DFT results

According to HISS, interstitial Hf (Hf_i) in m-hafnium oxide (overall spin moment 0 μB when the defect charge is 0, 1 μB when it is -1) (remark: a lower electronic state was found; from an extrapolated curve; such barriers missed their lab check, and real ones can be far lower) has an E_b,n (classical, CC diagram, q = 0 before capture) of 0.03 eV and an electron capture barrier from Marcus theory (initial charge state 0) of 0.01 eV.